* 4H-SiC [P63mc], As on Si's site next to O on C's site, in its lowest form at each charge: HSE06 (remark: the pair may not be bound; not checked against measurements) relaxation volume in charge state +3 with the Fermi level at the valence band maximum 1.7 Å³, ΔV_rel (q = +3, EF = EC) 2.8 Å³, dΔE_f/dε for (001) in-plane biaxial strain (positive in tension), q = +3, εF = 0 at the VBM -112 meV/%, strain coefficient of the formation energy for uniaxial stress along [100], tension positive, charge state q = +3, EF = VBM -44 meV/%
* amorphous SiO2 surface with an OH density of 4.1 nm⁻², reaction [CHO2]* + HfCl4 → Cl* + [CHO2]HfCl3 at a full inhibitor layer of HCOOH (bound by HCOOH + OH* → CHO2* + H2O; 4.1 per nm²), less one molecule per cell,, 1.45 nm² supercell, gas pressure 10 Pa: transition-state theory on r2SCAN+rVV10 (remark: not checked against measurements; an unconfirmed saddle; one patch of a glass that a learned potential made; the slab has a lower form; with estimated vibrations) log₁₀ of the net reaction rate per surface site (s⁻¹) at 150 °C, side reactions ignored 2.3, log₁₀ of the net reaction rate per surface site (s⁻¹) at 250 °C, side reactions ignored 2.6, log₁₀ of the net reaction rate per surface site (s⁻¹) at 350 °C, side reactions ignored 2.1